Computed values

At the GGA-PBEsol level, OsSb<sub>3</sub> (Im-3) shows a magnetization M of 0.0 μB/atom.